Relaxed structures from a DFT study of these cases:
- a 2-atom Al cluster on bare TaC(100)
- a single Al adatom on bare TaC(100)
- a 3-atom Al cluster on bare TaC(100)
- a 4-atom Al cluster on bare TaC(100)
- a 5-atom Al cluster on bare TaC(100)
- a 6-atom Al cluster on bare TaC(100)

They can include metastable forms and reference structures, such as a clean host or a free molecule. Learned potentials proposed many of the starting structures, and made any amorphous part.

A slab (Al4C52Ta52), relaxed in PBEsol with the first 52 atoms held:
108
Lattice="11.3545 0 0 0 11.3545 0 0 0 25.2" pbc="T T F"
C 0 0 2
Ta 2.184 0.437 2
C 4.367 0.873 2
Ta 6.551 1.31 2
C 8.734 1.747 2
Ta 10.918 2.184 2
C 1.747 2.62 2
Ta 3.93 3.057 2
C 6.114 3.494 2
Ta 8.298 3.93 2
C 10.481 4.367 2
Ta 1.31 4.804 2
C 3.494 5.24 2
Ta 5.677 5.677 2
C 7.861 6.114 2
Ta 10.044 6.551 2
C 0.873 6.987 2
Ta 3.057 7.424 2
C 5.24 7.861 2
Ta 7.424 8.298 2
C 9.608 8.734 2
Ta 0.437 9.171 2
C 2.62 9.608 2
Ta 4.804 10.044 2
C 6.987 10.481 2
Ta 9.171 10.918 2
Ta 0 0 4.227
C 2.184 0.437 4.227
Ta 4.367 0.873 4.227
C 6.551 1.31 4.227
Ta 8.734 1.747 4.227
C 10.918 2.184 4.227
Ta 1.747 2.62 4.227
C 3.93 3.057 4.227
Ta 6.114 3.494 4.227
C 8.298 3.93 4.227
Ta 10.481 4.367 4.227
C 1.31 4.804 4.227
Ta 3.494 5.24 4.227
C 5.677 5.677 4.227
Ta 7.861 6.114 4.227
C 10.044 6.551 4.227
Ta 0.873 6.987 4.227
C 3.057 7.424 4.227
Ta 5.24 7.861 4.227
C 7.424 8.298 4.227
Ta 9.608 8.734 4.227
C 0.437 9.171 4.227
Ta 2.62 9.608 4.227
C 4.804 10.044 4.227
Ta 6.987 10.481 4.227
C 9.171 10.918 4.227
Ta 2.177 0.422 6.4
Ta 6.565 1.304 6.399
Ta 10.903 2.186 6.405
Ta 3.93 3.057 6.376
Ta 8.312 3.929 6.405
Ta 1.296 4.81 6.4
Ta 5.684 5.692 6.4
Ta 3.059 7.438 6.404
C 9.608 8.734 6.417
Ta 4.802 10.03 6.405
C 0.001 0 6.46
C 4.368 0.871 6.458
C 8.734 1.748 6.482
C 1.745 2.62 6.458
C 6.116 3.494 6.458
C 10.481 4.366 6.482
C 3.493 5.243 6.458
C 7.86 6.113 6.46
Ta 10.038 6.551 6.457
C 0.874 6.987 6.46
C 5.24 7.861 6.482
Ta 7.424 8.304 6.457
Ta 0.436 9.164 6.457
C 2.621 9.607 6.482
C 6.987 10.482 6.46
Ta 9.178 10.918 6.457
Ta 4.355 0.884 8.523
Ta 1.757 2.633 8.523
Ta 6.104 3.481 8.523
Ta 3.506 5.23 8.523
Ta 9.607 8.734 8.534
Ta 0.034 0.055 8.57
Ta 8.724 1.764 8.587
Ta 10.491 4.35 8.587
Ta 7.827 6.059 8.57
C 10.041 6.559 8.618
Ta 0.928 6.954 8.57
Ta 5.223 7.851 8.587
C 7.432 8.301 8.618
C 0.428 9.167 8.618
Ta 2.637 9.618 8.587
Ta 6.933 10.515 8.57
C 9.174 10.909 8.618
C 2.189 0.448 8.698
C 6.54 1.315 8.698
C 10.929 2.193 8.715
C 3.93 3.057 8.696
C 8.286 3.92 8.715
C 1.321 4.799 8.698
C 5.672 5.666 8.698
C 3.067 7.413 8.715
C 4.794 10.056 8.715
Al 10.02 6.673 10.641
Al 7.547 8.322 10.641
Al 0.314 9.146 10.641
Al 9.196 10.795 10.641

A slab (Al4C52Ta52), relaxed in RPBE with the first 52 atoms held:
108
Lattice="11.3545 0 0 0 11.3545 0 0 0 25.2" pbc="T T F"
C 0 0 2
Ta 2.184 0.437 2
C 4.367 0.873 2
Ta 6.551 1.31 2
C 8.734 1.747 2
Ta 10.918 2.184 2
C 1.747 2.62 2
Ta 3.93 3.057 2
C 6.114 3.494 2
Ta 8.298 3.93 2
C 10.481 4.367 2
Ta 1.31 4.804 2
C 3.494 5.24 2
Ta 5.677 5.677 2
C 7.861 6.114 2
Ta 10.044 6.551 2
C 0.873 6.987 2
Ta 3.057 7.424 2
C 5.24 7.861 2
Ta 7.424 8.298 2
C 9.608 8.734 2
Ta 0.437 9.171 2
C 2.62 9.608 2
Ta 4.804 10.044 2
C 6.987 10.481 2
Ta 9.171 10.918 2
Ta 0 0 4.227
C 2.184 0.437 4.227
Ta 4.367 0.873 4.227
C 6.551 1.31 4.227
Ta 8.734 1.747 4.227
C 10.918 2.184 4.227
Ta 1.747 2.62 4.227
C 3.93 3.057 4.227
Ta 6.114 3.494 4.227
C 8.298 3.93 4.227
Ta 10.481 4.367 4.227
C 1.31 4.804 4.227
Ta 3.494 5.24 4.227
C 5.677 5.677 4.227
Ta 7.861 6.114 4.227
C 10.044 6.551 4.227
Ta 0.873 6.987 4.227
C 3.057 7.424 4.227
Ta 5.24 7.861 4.227
C 7.424 8.298 4.227
Ta 9.608 8.734 4.227
C 0.437 9.171 4.227
Ta 2.62 9.608 4.227
C 4.804 10.044 4.227
Ta 6.987 10.481 4.227
C 9.171 10.918 4.227
Ta 2.196 0.434 6.426
Ta 10.907 2.188 6.413
Ta 3.946 3.056 6.439
Ta 8.29 3.912 6.443
Ta 1.322 4.825 6.443
Ta 5.665 5.676 6.431
Ta 10.059 6.551 6.416
Ta 7.415 8.306 6.425
Ta 0.448 9.162 6.438
Ta 9.153 10.928 6.438
C 11.351 0.002 6.498
C 4.367 0.872 6.527
Ta 6.544 1.297 6.538
C 8.735 1.743 6.527
C 1.749 2.628 6.502
C 6.113 3.493 6.526
C 10.483 4.369 6.503
C 3.497 5.242 6.526
C 7.864 6.109 6.497
C 0.876 6.994 6.524
Ta 3.064 7.439 6.523
C 5.243 7.863 6.504
C 9.608 8.736 6.501
C 2.62 9.614 6.505
Ta 4.802 10.043 6.534
C 6.984 10.478 6.528
Ta 11.34 0.008 8.592
Ta 1.733 2.626 8.594
Ta 10.485 4.37 8.6
Ta 7.883 6.106 8.59
Ta 9.616 8.731 8.596
Ta 4.327 0.901 8.697
C 6.539 1.285 8.696
Ta 8.764 1.758 8.663
Ta 6.121 3.526 8.661
Ta 3.494 5.214 8.662
Ta 0.851 6.986 8.664
C 3.068 7.445 8.679
Ta 5.294 7.815 8.657
Ta 2.56 9.647 8.659
C 4.8 10.039 8.722
Ta 7.022 10.447 8.7
C 2.158 0.456 8.79
C 10.918 2.192 8.798
C 3.913 3.07 8.803
C 8.31 3.939 8.772
C 1.307 4.804 8.774
C 5.7 5.666 8.8
C 10.05 6.547 8.796
C 7.447 8.277 8.787
C 0.419 9.188 8.787
C 9.185 10.905 8.785
Al 6.624 1.399 10.718
Al 3.084 7.484 10.723
Al 4.659 9.834 10.762
Al 5.657 11.328 12.704

A slab (Al4C52Ta52), relaxed in PBEsol with the first 52 atoms held:
108
Lattice="11.3545 0 0 0 11.3545 0 0 0 25.2" pbc="T T F"
C 0 0 2
Ta 2.184 0.437 2
C 4.367 0.873 2
Ta 6.551 1.31 2
C 8.734 1.747 2
Ta 10.918 2.184 2
C 1.747 2.62 2
Ta 3.93 3.057 2
C 6.114 3.494 2
Ta 8.298 3.93 2
C 10.481 4.367 2
Ta 1.31 4.804 2
C 3.494 5.24 2
Ta 5.677 5.677 2
C 7.861 6.114 2
Ta 10.044 6.551 2
C 0.873 6.987 2
Ta 3.057 7.424 2
C 5.24 7.861 2
Ta 7.424 8.298 2
C 9.608 8.734 2
Ta 0.437 9.171 2
C 2.62 9.608 2
Ta 4.804 10.044 2
C 6.987 10.481 2
Ta 9.171 10.918 2
Ta 0 0 4.227
C 2.184 0.437 4.227
Ta 4.367 0.873 4.227
C 6.551 1.31 4.227
Ta 8.734 1.747 4.227
C 10.918 2.184 4.227
Ta 1.747 2.62 4.227
C 3.93 3.057 4.227
Ta 6.114 3.494 4.227
C 8.298 3.93 4.227
Ta 10.481 4.367 4.227
C 1.31 4.804 4.227
Ta 3.494 5.24 4.227
C 5.677 5.677 4.227
Ta 7.861 6.114 4.227
C 10.044 6.551 4.227
Ta 0.873 6.987 4.227
C 3.057 7.424 4.227
Ta 5.24 7.861 4.227
C 7.424 8.298 4.227
Ta 9.608 8.734 4.227
C 0.437 9.171 4.227
Ta 2.62 9.608 4.227
C 4.804 10.044 4.227
Ta 6.987 10.481 4.227
C 9.171 10.918 4.227
Ta 2.197 0.434 6.389
Ta 10.905 2.187 6.377
Ta 3.946 3.056 6.399
Ta 8.29 3.91 6.4
Ta 1.322 4.824 6.401
Ta 5.663 5.673 6.392
Ta 10.06 6.551 6.381
Ta 7.414 8.306 6.389
Ta 0.447 9.16 6.397
Ta 9.152 10.928 6.398
C 11.35 0 6.454
C 4.365 0.872 6.481
Ta 6.543 1.295 6.48
C 8.734 1.743 6.476
C 1.749 2.627 6.458
C 6.112 3.491 6.477
C 10.483 4.368 6.457
C 3.497 5.241 6.478
C 7.862 6.107 6.453
C 0.874 6.992 6.476
Ta 3.063 7.439 6.466
C 5.242 7.861 6.453
C 9.608 8.736 6.457
C 2.62 9.613 6.455
Ta 4.803 10.042 6.476
C 6.986 10.475 6.483
Ta 11.341 0.007 8.516
Ta 1.733 2.624 8.518
Ta 10.484 4.37 8.522
Ta 7.883 6.107 8.514
Ta 9.614 8.733 8.52
Ta 4.329 0.898 8.613
C 6.539 1.285 8.607
Ta 8.764 1.759 8.574
Ta 6.12 3.526 8.575
Ta 3.494 5.214 8.578
Ta 0.851 6.985 8.578
C 3.068 7.445 8.592
Ta 5.294 7.813 8.569
Ta 2.559 9.645 8.571
C 4.798 10.036 8.634
Ta 7.019 10.448 8.616
C 2.16 0.454 8.699
C 10.917 2.191 8.702
C 3.914 3.069 8.711
C 8.31 3.939 8.684
C 1.307 4.803 8.685
C 5.699 5.665 8.707
C 10.051 6.548 8.702
C 7.444 8.279 8.698
C 0.42 9.187 8.696
C 9.182 10.906 8.698
Al 6.633 1.423 10.591
Al 3.088 7.485 10.594
Al 4.645 9.809 10.634
Al 5.701 11.295 12.488

A slab (Al5C52Ta52), relaxed in r2SCAN+rVV10 with the first 52 atoms held:
109
Lattice="11.3545 0 0 0 11.3545 0 0 0 25.2" pbc="T T F"
C 0 0 2
Ta 2.184 0.437 2
C 4.367 0.873 2
Ta 6.551 1.31 2
C 8.734 1.747 2
Ta 10.918 2.184 2
C 1.747 2.62 2
Ta 3.93 3.057 2
C 6.114 3.494 2
Ta 8.298 3.93 2
C 10.481 4.367 2
Ta 1.31 4.804 2
C 3.494 5.24 2
Ta 5.677 5.677 2
C 7.861 6.114 2
Ta 10.044 6.551 2
C 0.873 6.987 2
Ta 3.057 7.424 2
C 5.24 7.861 2
Ta 7.424 8.298 2
C 9.608 8.734 2
Ta 0.437 9.171 2
C 2.62 9.608 2
Ta 4.804 10.044 2
C 6.987 10.481 2
Ta 9.171 10.918 2
Ta 0 0 4.227
C 2.184 0.437 4.227
Ta 4.367 0.873 4.227
C 6.551 1.31 4.227
Ta 8.734 1.747 4.227
C 10.918 2.184 4.227
Ta 1.747 2.62 4.227
C 3.93 3.057 4.227
Ta 6.114 3.494 4.227
C 8.298 3.93 4.227
Ta 10.481 4.367 4.227
C 1.31 4.804 4.227
Ta 3.494 5.24 4.227
C 5.677 5.677 4.227
Ta 7.861 6.114 4.227
C 10.044 6.551 4.227
Ta 0.873 6.987 4.227
C 3.057 7.424 4.227
Ta 5.24 7.861 4.227
C 7.424 8.298 4.227
Ta 9.608 8.734 4.227
C 0.437 9.171 4.227
Ta 2.62 9.608 4.227
C 4.804 10.044 4.227
Ta 6.987 10.481 4.227
C 9.171 10.918 4.227
Ta 2.18 0.448 6.415
Ta 10.928 2.181 6.417
C 6.118 3.495 6.437
Ta 1.311 4.789 6.408
Ta 10.036 6.558 6.401
Ta 3.065 7.414 6.404
Ta 7.422 8.302 6.421
Ta 0.419 9.183 6.399
Ta 4.812 10.042 6.405
C 0 0.004 6.495
C 4.369 0.87 6.481
Ta 6.554 1.302 6.471
C 8.739 1.746 6.463
C 1.751 2.62 6.503
Ta 3.937 3.059 6.484
Ta 8.299 3.926 6.465
C 10.484 4.369 6.495
C 3.494 5.239 6.474
Ta 5.683 5.67 6.47
C 7.861 6.116 6.476
C 0.869 6.99 6.476
C 5.238 7.856 6.495
C 9.602 8.735 6.49
C 2.615 9.606 6.477
C 6.986 10.48 6.478
Ta 9.16 10.924 6.489
Ta 0.859 7.001 8.545
Ta 2.609 9.587 8.549
Ta 0.031 0 8.61
Ta 4.329 0.809 8.602
C 6.561 1.3 8.635
Ta 8.814 1.768 8.604
Ta 1.738 2.622 8.616
Ta 6.125 3.483 8.57
C 8.299 3.94 8.638
Ta 10.506 4.389 8.607
Ta 3.434 5.276 8.59
C 5.679 5.661 8.638
Ta 7.897 6.161 8.595
Ta 5.227 7.868 8.606
Ta 9.609 8.734 8.606
Ta 6.952 10.437 8.61
C 9.149 10.927 8.635
C 2.179 0.425 8.734
C 10.942 2.195 8.723
C 3.95 3.051 8.656
C 1.304 4.817 8.733
C 10.05 6.571 8.724
C 3.04 7.425 8.717
C 7.415 8.29 8.721
C 0.441 9.168 8.711
C 4.788 10.023 8.744
Al 6.698 1.365 10.65
Al 4.096 3.071 10.682
Al 8.196 3.939 10.674
Al 5.721 5.483 10.656
Al 9.095 10.955 10.655

A slab (Al5C52Ta52), relaxed in r2SCAN+rVV10 with the first 52 atoms held:
109
Lattice="11.3545 0 0 0 11.3545 0 0 0 25.2" pbc="T T F"
C 0 0 2
Ta 2.184 0.437 2
C 4.367 0.873 2
Ta 6.551 1.31 2
C 8.734 1.747 2
Ta 10.918 2.184 2
C 1.747 2.62 2
Ta 3.93 3.057 2
C 6.114 3.494 2
Ta 8.298 3.93 2
C 10.481 4.367 2
Ta 1.31 4.804 2
C 3.494 5.24 2
Ta 5.677 5.677 2
C 7.861 6.114 2
Ta 10.044 6.551 2
C 0.873 6.987 2
Ta 3.057 7.424 2
C 5.24 7.861 2
Ta 7.424 8.298 2
C 9.608 8.734 2
Ta 0.437 9.171 2
C 2.62 9.608 2
Ta 4.804 10.044 2
C 6.987 10.481 2
Ta 9.171 10.918 2
Ta 0 0 4.227
C 2.184 0.437 4.227
Ta 4.367 0.873 4.227
C 6.551 1.31 4.227
Ta 8.734 1.747 4.227
C 10.918 2.184 4.227
Ta 1.747 2.62 4.227
C 3.93 3.057 4.227
Ta 6.114 3.494 4.227
C 8.298 3.93 4.227
Ta 10.481 4.367 4.227
C 1.31 4.804 4.227
Ta 3.494 5.24 4.227
C 5.677 5.677 4.227
Ta 7.861 6.114 4.227
C 10.044 6.551 4.227
Ta 0.873 6.987 4.227
C 3.057 7.424 4.227
Ta 5.24 7.861 4.227
C 7.424 8.298 4.227
Ta 9.608 8.734 4.227
C 0.437 9.171 4.227
Ta 2.62 9.608 4.227
C 4.804 10.044 4.227
Ta 6.987 10.481 4.227
C 9.171 10.918 4.227
Ta 2.183 0.437 6.38
Ta 6.566 1.307 6.409
Ta 10.9 2.192 6.401
Ta 3.939 3.074 6.402
Ta 1.312 4.82 6.409
Ta 3.054 7.408 6.409
Ta 0.427 9.154 6.402
Ta 4.821 10.036 6.402
Ta 9.155 10.921 6.409
C 11.353 -0.001 6.471
C 4.368 0.874 6.471
C 8.733 1.75 6.501
C 1.746 2.622 6.471
C 6.113 3.492 6.478
Ta 8.289 3.939 6.48
C 10.482 4.366 6.479
C 3.495 5.241 6.501
Ta 5.685 5.685 6.48
C 7.86 6.114 6.46
Ta 10.035 6.543 6.48
C 0.87 6.987 6.501
C 5.238 7.862 6.478
Ta 7.431 8.289 6.48
C 9.608 8.736 6.478
C 2.621 9.606 6.471
C 6.988 10.479 6.501
Ta 0.013 0.018 8.54
Ta 4.353 0.856 8.54
Ta 1.764 2.607 8.54
Ta 2.602 9.621 8.54
Ta 8.747 1.725 8.621
Ta 6.074 3.429 8.594
C 8.293 3.942 8.644
Ta 10.545 4.328 8.594
Ta 3.472 5.228 8.621
C 5.688 5.681 8.644
C 10.033 6.547 8.644
Ta 0.895 7 8.621
Ta 5.175 7.9 8.594
C 7.428 8.287 8.644
Ta 9.647 8.799 8.594
Ta 6.974 10.503 8.621
C 2.183 0.437 8.714
C 6.538 1.296 8.734
C 10.932 2.177 8.713
C 3.923 3.042 8.713
C 1.325 4.792 8.734
Ta 7.86 6.114 8.655
C 3.042 7.436 8.734
C 0.443 9.185 8.713
C 4.789 10.051 8.713
C 9.182 10.933 8.734
Al 8.297 3.921 10.667
Al 5.668 5.675 10.667
Al 10.053 6.553 10.667
Al 7.422 8.307 10.667
Al 7.861 6.115 12.072

A slab (Al5C52Ta52), relaxed in RPBE with the first 52 atoms held:
109
Lattice="11.3545 0 0 0 11.3545 0 0 0 25.2" pbc="T T F"
C 0 0 2
Ta 2.184 0.437 2
C 4.367 0.873 2
Ta 6.551 1.31 2
C 8.734 1.747 2
Ta 10.918 2.184 2
C 1.747 2.62 2
Ta 3.93 3.057 2
C 6.114 3.494 2
Ta 8.298 3.93 2
C 10.481 4.367 2
Ta 1.31 4.804 2
C 3.494 5.24 2
Ta 5.677 5.677 2
C 7.861 6.114 2
Ta 10.044 6.551 2
C 0.873 6.987 2
Ta 3.057 7.424 2
C 5.24 7.861 2
Ta 7.424 8.298 2
C 9.608 8.734 2
Ta 0.437 9.171 2
C 2.62 9.608 2
Ta 4.804 10.044 2
C 6.987 10.481 2
Ta 9.171 10.918 2
Ta 0 0 4.227
C 2.184 0.437 4.227
Ta 4.367 0.873 4.227
C 6.551 1.31 4.227
Ta 8.734 1.747 4.227
C 10.918 2.184 4.227
Ta 1.747 2.62 4.227
C 3.93 3.057 4.227
Ta 6.114 3.494 4.227
C 8.298 3.93 4.227
Ta 10.481 4.367 4.227
C 1.31 4.804 4.227
Ta 3.494 5.24 4.227
C 5.677 5.677 4.227
Ta 7.861 6.114 4.227
C 10.044 6.551 4.227
Ta 0.873 6.987 4.227
C 3.057 7.424 4.227
Ta 5.24 7.861 4.227
C 7.424 8.298 4.227
Ta 9.608 8.734 4.227
C 0.437 9.171 4.227
Ta 2.62 9.608 4.227
C 4.804 10.044 4.227
Ta 6.987 10.481 4.227
C 9.171 10.918 4.227
Ta 2.181 0.446 6.448
Ta 10.926 2.183 6.449
Ta 1.312 4.792 6.441
Ta 10.037 6.556 6.434
Ta 3.064 7.416 6.436
Ta 0.422 9.181 6.431
Ta 4.81 10.041 6.436
C 0 0.004 6.521
C 4.369 0.87 6.511
Ta 6.554 1.303 6.501
C 8.739 1.746 6.492
C 1.75 2.62 6.529
Ta 3.934 3.058 6.514
C 6.117 3.495 6.47
Ta 8.3 3.928 6.496
C 10.484 4.369 6.521
C 3.494 5.239 6.503
Ta 5.682 5.673 6.501
C 7.862 6.116 6.505
C 0.871 6.989 6.501
C 5.239 7.857 6.523
Ta 7.422 8.3 6.454
C 9.604 8.735 6.517
C 2.616 9.606 6.503
C 6.986 10.479 6.507
Ta 9.163 10.923 6.521
Ta 6.123 3.486 8.625
Ta 3.442 5.27 8.645
Ta 7.893 6.155 8.649
Ta 0.863 6.999 8.6
Ta 2.61 9.591 8.602
Ta 0.027 0.001 8.661
Ta 4.335 0.819 8.656
C 6.561 1.301 8.704
Ta 8.801 1.766 8.653
Ta 1.738 2.621 8.669
C 3.948 3.053 8.727
C 8.299 3.939 8.709
Ta 10.506 4.387 8.66
C 5.68 5.663 8.705
Ta 5.227 7.867 8.661
Ta 9.611 8.732 8.657
Ta 6.954 10.439 8.662
C 9.151 10.927 8.707
C 2.179 0.426 8.8
C 10.94 2.194 8.791
C 1.305 4.816 8.801
C 10.052 6.568 8.792
C 3.041 7.427 8.786
C 7.417 8.292 8.793
C 0.441 9.168 8.781
C 4.788 10.025 8.81
Al 6.685 1.36 10.765
Al 4.069 3.066 10.8
Al 8.217 3.946 10.79
Al 5.713 5.515 10.766
Al 9.107 10.951 10.769

A slab (Al5C52Ta52), relaxed in PBEsol with the first 52 atoms held:
109
Lattice="11.3545 0 0 0 11.3545 0 0 0 25.2" pbc="T T F"
C 0 0 2
Ta 2.184 0.437 2
C 4.367 0.873 2
Ta 6.551 1.31 2
C 8.734 1.747 2
Ta 10.918 2.184 2
C 1.747 2.62 2
Ta 3.93 3.057 2
C 6.114 3.494 2
Ta 8.298 3.93 2
C 10.481 4.367 2
Ta 1.31 4.804 2
C 3.494 5.24 2
Ta 5.677 5.677 2
C 7.861 6.114 2
Ta 10.044 6.551 2
C 0.873 6.987 2
Ta 3.057 7.424 2
C 5.24 7.861 2
Ta 7.424 8.298 2
C 9.608 8.734 2
Ta 0.437 9.171 2
C 2.62 9.608 2
Ta 4.804 10.044 2
C 6.987 10.481 2
Ta 9.171 10.918 2
Ta 0 0 4.227
C 2.184 0.437 4.227
Ta 4.367 0.873 4.227
C 6.551 1.31 4.227
Ta 8.734 1.747 4.227
C 10.918 2.184 4.227
Ta 1.747 2.62 4.227
C 3.93 3.057 4.227
Ta 6.114 3.494 4.227
C 8.298 3.93 4.227
Ta 10.481 4.367 4.227
C 1.31 4.804 4.227
Ta 3.494 5.24 4.227
C 5.677 5.677 4.227
Ta 7.861 6.114 4.227
C 10.044 6.551 4.227
Ta 0.873 6.987 4.227
C 3.057 7.424 4.227
Ta 5.24 7.861 4.227
C 7.424 8.298 4.227
Ta 9.608 8.734 4.227
C 0.437 9.171 4.227
Ta 2.62 9.608 4.227
C 4.804 10.044 4.227
Ta 6.987 10.481 4.227
C 9.171 10.918 4.227
Ta 2.179 0.448 6.405
C 8.739 1.746 6.447
Ta 10.927 2.182 6.407
C 6.118 3.495 6.421
Ta 8.3 3.927 6.446
Ta 1.311 4.79 6.399
Ta 10.037 6.557 6.393
Ta 3.065 7.416 6.396
Ta 7.422 8.302 6.411
Ta 0.421 9.182 6.393
Ta 4.81 10.041 6.395
C 0 0.005 6.474
C 4.368 0.87 6.464
Ta 6.554 1.304 6.453
C 1.75 2.62 6.482
Ta 3.935 3.059 6.462
C 10.485 4.369 6.475
C 3.494 5.24 6.458
Ta 5.683 5.671 6.452
C 7.862 6.117 6.46
C 0.871 6.989 6.458
C 5.239 7.858 6.477
C 9.603 8.734 6.471
C 2.615 9.607 6.46
C 6.985 10.479 6.46
Ta 9.162 10.924 6.47
Ta 6.124 3.484 8.539
Ta 0.862 6.999 8.523
Ta 2.609 9.59 8.526
Ta 0.027 0.002 8.579
Ta 4.331 0.815 8.574
C 6.561 1.301 8.621
Ta 8.807 1.766 8.573
Ta 1.738 2.622 8.586
C 3.951 3.054 8.635
C 8.297 3.939 8.622
Ta 10.504 4.387 8.576
Ta 3.438 5.273 8.564
C 5.681 5.661 8.622
Ta 7.895 6.157 8.569
Ta 5.227 7.868 8.576
Ta 9.61 8.732 8.573
Ta 6.951 10.441 8.577
C 9.149 10.927 8.622
C 2.178 0.427 8.71
C 10.94 2.195 8.702
C 1.305 4.817 8.71
C 10.05 6.568 8.702
C 3.042 7.426 8.697
C 7.417 8.292 8.705
C 0.44 9.169 8.692
C 4.788 10.026 8.718
Al 6.69 1.368 10.639
Al 5.717 5.481 10.638
Al 9.096 10.959 10.64
Al 4.087 3.066 10.661
Al 8.203 3.932 10.656

A slab (Al5C52Ta52), relaxed in RPBE with the first 52 atoms held:
109
Lattice="11.3545 0 0 0 11.3545 0 0 0 25.2" pbc="T T F"
C 0 0 2
Ta 2.184 0.437 2
C 4.367 0.873 2
Ta 6.551 1.31 2
C 8.734 1.747 2
Ta 10.918 2.184 2
C 1.747 2.62 2
Ta 3.93 3.057 2
C 6.114 3.494 2
Ta 8.298 3.93 2
C 10.481 4.367 2
Ta 1.31 4.804 2
C 3.494 5.24 2
Ta 5.677 5.677 2
C 7.861 6.114 2
Ta 10.044 6.551 2
C 0.873 6.987 2
Ta 3.057 7.424 2
C 5.24 7.861 2
Ta 7.424 8.298 2
C 9.608 8.734 2
Ta 0.437 9.171 2
C 2.62 9.608 2
Ta 4.804 10.044 2
C 6.987 10.481 2
Ta 9.171 10.918 2
Ta 0 0 4.227
C 2.184 0.437 4.227
Ta 4.367 0.873 4.227
C 6.551 1.31 4.227
Ta 8.734 1.747 4.227
C 10.918 2.184 4.227
Ta 1.747 2.62 4.227
C 3.93 3.057 4.227
Ta 6.114 3.494 4.227
C 8.298 3.93 4.227
Ta 10.481 4.367 4.227
C 1.31 4.804 4.227
Ta 3.494 5.24 4.227
C 5.677 5.677 4.227
Ta 7.861 6.114 4.227
C 10.044 6.551 4.227
Ta 0.873 6.987 4.227
C 3.057 7.424 4.227
Ta 5.24 7.861 4.227
C 7.424 8.298 4.227
Ta 9.608 8.734 4.227
C 0.437 9.171 4.227
Ta 2.62 9.608 4.227
C 4.804 10.044 4.227
Ta 6.987 10.481 4.227
C 9.171 10.918 4.227
Ta 2.183 0.437 6.415
Ta 6.563 1.308 6.442
Ta 10.904 2.191 6.435
Ta 3.938 3.071 6.435
Ta 1.311 4.816 6.442
Ta 3.055 7.412 6.442
Ta 0.429 9.157 6.435
Ta 4.817 10.037 6.435
Ta 9.158 10.92 6.442
C 11.353 -0.001 6.498
C 4.368 0.874 6.498
C 8.733 1.75 6.531
C 1.746 2.621 6.499
C 6.113 3.491 6.506
Ta 8.292 3.938 6.512
C 10.483 4.367 6.506
C 3.496 5.241 6.531
Ta 5.684 5.683 6.511
C 7.86 6.114 6.488
Ta 10.037 6.545 6.512
C 0.87 6.987 6.531
C 5.238 7.861 6.506
Ta 7.429 8.291 6.511
C 9.608 8.736 6.506
C 2.621 9.607 6.498
C 6.988 10.478 6.531
Ta 0.012 0.013 8.596
Ta 4.355 0.86 8.596
Ta 1.76 2.608 8.596
Ta 6.077 3.437 8.647
Ta 10.538 4.331 8.647
Ta 5.183 7.897 8.647
Ta 9.644 8.791 8.647
Ta 2.607 9.62 8.596
Ta 8.745 1.724 8.674
C 8.294 3.94 8.713
Ta 3.471 5.229 8.674
C 5.686 5.681 8.713
Ta 7.861 6.114 8.697
C 10.034 6.547 8.713
Ta 0.896 6.999 8.674
C 7.427 8.288 8.713
Ta 6.976 10.504 8.674
C 2.183 0.437 8.785
C 6.539 1.297 8.806
C 10.931 2.175 8.786
C 3.922 3.044 8.786
C 1.323 4.793 8.806
C 3.044 7.435 8.806
C 0.445 9.184 8.786
C 4.79 10.053 8.786
C 9.182 10.931 8.806
Al 8.296 3.92 10.771
Al 5.669 5.679 10.77
Al 10.055 6.552 10.77
Al 7.422 8.306 10.77
Al 7.862 6.114 12.267
